First-principles data

t-HfO2 (112) slab in vacuum (P42/nmc, 8 cation layers), indexed on a 3.6 × 3.6 × 5.2 Å cell, with 1 HF taken up on each face per 36 Å² cell by r2SCAN on r2SCAN+rVV10 geometries (remark: not checked against measurements) -> energy of the parent bulk crystal relative to the bulk monoclinic (P21/c) phase 147.5 meV per cation
freestanding ZrO2 membrane with (111) faces and 3 cation layers, derived from the centrosymmetric Pbcn polymorph, indexed on a 5.0 × 5.6 × 5.2 Å cell, bare by r2SCAN+rVV10 (remark: not checked against measurements) -> energy of the parent bulk crystal relative to the bulk monoclinic (P21/c) phase 142.5 meV per cation
t-Hf0.5Zr0.5O2 (112) slab in vacuum (P42/nmc, 8 cation layers), indexed on a 3.6 × 3.6 × 5.2 Å cell, Hf and Zr in alternate planes, with 1 × (O replaced by 2 Cl) on each face per 37 Å² cell by r2SCAN+rVV10 (remark: not checked against measurements) -> energy of the parent bulk crystal relative to the bulk monoclinic (P21/c) phase 94.9 meV per cation